Computed values

Formula & System & Method & Remark & Result \\
\hline
In-Ga-Zn oxide (amorphous, 2:3:1 metal atomic ratio) & Ga atom (bonded to 4 O; 3.41 Å from the defect) at interstitial H (charge +1; as a hydroxyl; nearest metals Ga at 2.4 Å, Ga at 2.6 Å, In at 2.7 Å, Ga at 2.8 Å and Ga at 3.0 Å) & r2SCAN meta-GGA & such values missed their lab check; a learned potential made the glass & quadrupole coupling C_Q of ⁷¹Ga -19.7 MHz; field-gradient asymmetry η 0.54 \\
In-Ga-Zn oxide (amorphous, 1:4:1 metal atomic ratio) & Ga atom (bonded to 4 O; 3.86 Å from the defect) at interstitial H (charge -1; as a hydroxyl; nearest metals Ga at 2.5 Å, In at 2.7 Å, In at 2.8 Å, In at 3.2 Å and Ga at 3.2 Å) & LAK on r2SCAN geometries & such values missed their lab check; a learned potential made the glass; metals trap two of the electrons, and in HSE06 such forms are almost never as stable as charge +1 & quadrupole coupling C_Q of ⁷¹Ga 13.9 MHz \\
In-Ga-O in the amorphous phase (In:Ga at. ratio 1:2) & Ga atom (bonded to 4 O; 3.12 Å from the defect) at an O vacancy holding one H (charge -1; as H on metal; the missing O was bonded to 2 In and 1 Ga; nearest metals In at 1.6 Å, Ga at 1.8 Å, In at 2.5 Å, Ga at 3.1 Å and Ga at 3.3 Å) & r2SCAN meta-GGA & such values missed their lab check; a learned potential made the glass; metals trap two of the electrons, and in HSE06 such forms are almost never as stable as charge +1 & quadrupole coupling C_Q of ⁷¹Ga 22.4 MHz; field-gradient asymmetry η 0.34 \\
Ga-Zn-O in the amorphous phase (Ga:Zn at. ratio 5:1) & Ga atom (bonded to 5 O; 3.26 Å from the defect) at interstitial H (charge +1; as a hydroxyl; nearest metals Ga at 2.5 Å, Ga at 2.6 Å, Ga at 2.6 Å, Ga at 2.7 Å and Ga at 3.3 Å) & LAK on r2SCAN geometries & such values missed their lab check; a learned potential made the glass; includes a lasting rearrangement of the glass & quadrupole coupling C_Q of ⁷¹Ga -16.1 MHz \\
amorphous In-Ga oxide (In:Ga = 1:5) & Ga atom (with a share of the trapped electrons; neighbours O at 1.89, 1.95 and 1.98 Å; nearest metal Ga at 2.59 Å; 1.41 Å from the defect) at an O vacancy (charge 0; the missing O was bonded to 3 Ga; nearest metals Ga at 1.4 Å, Ga at 1.6 Å, Ga at 2.8 Å, Ga at 3.2 Å and Ga at 3.4 Å) & LAK on r2SCAN geometries & such values missed their lab check; a learned potential made the glass & quadrupole coupling C_Q of ⁷¹Ga -22.3 MHz; field-gradient asymmetry η 0.64 \\
amorphous Ga-Zn oxide (Ga:Zn = 1:2) & Ga atom (with a share of the trapped electrons; neighbours O at 1.84, 1.91 and 1.94 Å; nearest metal Ga at 2.47 Å; 2.56 Å from the defect) at interstitial H (charge -1; as a hydroxyl; nearest metals Zn at 2.4 Å, Zn at 2.5 Å, Ga at 2.6 Å, Zn at 2.7 Å and Ga at 3.2 Å) & r2SCAN meta-GGA & such values missed their lab check; a learned potential made the glass; the structure isn't a minimum in HSE06; metals trap two of the electrons, and in HSE06 such forms are almost never as stable as charge +1; includes a lasting rearrangement of the glass & quadrupole coupling C_Q of ⁷¹Ga -21.7 MHz; field-gradient asymmetry η 0.87 \\
amorphous In-Ga-Zn oxide (In:Ga:Zn = 1:3:6) & Ga atom (bonded to 4 O at 1.81 to 1.87 Å), defect-free, quenched sample 8 & r2SCAN meta-GGA & such values missed their lab check; a learned potential made the glass & quadrupole coupling C_Q of ⁷¹Ga 18.0 MHz; field-gradient asymmetry η 0.51 \\
amorphous In-Ga-Zn oxide (In:Ga:Zn = 3:2:1) & Ga atom (bonded to 4 O; 3.80 Å from the defect) at an O vacancy (charge 0; the missing O was bonded to 3 In; nearest metals In at 1.7 Å, In at 2.0 Å, In at 2.3 Å, Ga at 3.0 Å and Ga at 3.5 Å) & r2SCAN meta-GGA & such values missed their lab check; a learned potential made the glass & quadrupole coupling C_Q of ⁷¹Ga 14.8 MHz; field-gradient asymmetry η 0.51 \\
amorphous Ga$_2$O$_3$ (a-Ga$_2$O$_3$) & Ga atom (bonded to 4 O; 2.85 Å from the defect) at an O vacancy holding one H (charge +1; as H on metal; the missing O was bonded to 3 Ga; nearest metals Ga at 1.7 Å, Ga at 1.9 Å, Ga at 2.8 Å, Ga at 2.9 Å and Ga at 3.2 Å) & LAK on r2SCAN geometries & such values missed their lab check; a learned potential made the glass & quadrupole coupling C_Q of ⁷¹Ga 35.6 MHz \\
amorphous Ga-Zn oxide (Ga:Zn = 2:1) & Ga atom (neighbours O at 1.84, 1.85 and 1.91 Å; H at 1.57 Å; nearest metal Zn at 2.96 Å; 1.57 Å from the defect) at interstitial H (charge -1; as H on metal; nearest metals Ga at 1.6 Å, Ga at 2.7 Å, Zn at 2.8 Å, Zn at 3.0 Å and Ga at 3.0 Å) & LAK on r2SCAN geometries & such values missed their lab check; a learned potential made the glass; usually not the lowest form at this charge; includes a lasting rearrangement of the glass & quadrupole coupling C_Q of ⁷¹Ga 22.2 MHz; field-gradient asymmetry η 0.49 \\
In-Ga-Zn oxide (amorphous, 1:1:4 metal atomic ratio) & Ga atom (bonded to 4 O; 3.47 Å from the defect) at interstitial H (charge +1; as a hydroxyl; nearest metals Zn at 2.4 Å, Ga at 2.4 Å, Zn at 2.6 Å, In at 2.7 Å and Ga at 2.8 Å) & r2SCAN meta-GGA & such values missed their lab check; a learned potential made the glass; includes a lasting rearrangement of the glass & quadrupole coupling C_Q of ⁷¹Ga 16.5 MHz; field-gradient asymmetry η 0.40 \\
amorphous In-Ga-Zn oxide (In:Ga:Zn = 1:3:2) & Ga atom (bonded to 4 O; 3.78 Å from the defect) at interstitial H (charge +1; as a hydroxyl; nearest metals Ga at 2.3 Å, Zn at 2.4 Å, Zn at 2.4 Å, Ga at 2.7 Å and Zn at 2.7 Å) & HSE06 on r2SCAN geometries & such values missed their lab check; a learned potential made the glass & quadrupole coupling C_Q of ⁷¹Ga 13.7 MHz \\
Ga-Zn-O in the amorphous phase (Ga:Zn at. ratio 1:1) & Ga atom (bonded to 5 O; 3.90 Å from the defect) at interstitial H (charge +1; as a hydroxyl; nearest metals Ga at 2.3 Å, Zn at 2.4 Å, Zn at 2.5 Å, Ga at 2.7 Å and Ga at 2.8 Å) & HSE06 on r2SCAN geometries & such values missed their lab check; a learned potential made the glass & quadrupole coupling C_Q of ⁷¹Ga -14.4 MHz \\
In-Ga-Zn oxide (amorphous, 10:1:1 metal atomic ratio) & Ga atom (neighbours O at 1.80, 1.83 and 1.86 Å; H at 1.59 Å; nearest metal Ga at 3.03 Å; 1.59 Å from the defect) at an O vacancy holding two H (charge 0; as two H on metals; the missing O was bonded to 2 Ga and 1 Zn; nearest metals Ga at 1.6 Å, Ga at 2.1 Å, Zn at 2.1 Å, Ga at 3.2 Å and In at 3.5 Å) & r2SCAN meta-GGA & such values missed their lab check; a learned potential made the glass; includes a lasting rearrangement of the glass & quadrupole coupling C_Q of ⁷¹Ga 9.3 MHz; field-gradient asymmetry η 0.83 \\
In-Ga-Zn oxide (amorphous, 1:1:2 metal atomic ratio) & Ga atom (bonded to 4 O; 3.25 Å from the defect) at an O vacancy holding two H (charge 0; as two H on metals; the missing O was bonded to 2 In and 2 Zn; nearest metals Zn at 1.8 Å, In at 2.2 Å, In at 2.4 Å, Zn at 2.6 Å and Ga at 3.3 Å) & HSE06 on r2SCAN geometries & such values missed their lab check; a learned potential made the glass & quadrupole coupling C_Q of ⁷¹Ga 15.6 MHz \\
In-Ga-Zn oxide (amorphous, 2:1:2 metal atomic ratio) & Ga atom (bonded to 4 O at 1.80 to 1.90 Å), quenched sample no. 5, free of defects & HSE06 on r2SCAN geometries & such values missed their lab check; a learned potential made the glass & quadrupole coupling C_Q of ⁷¹Ga -19.4 MHz \\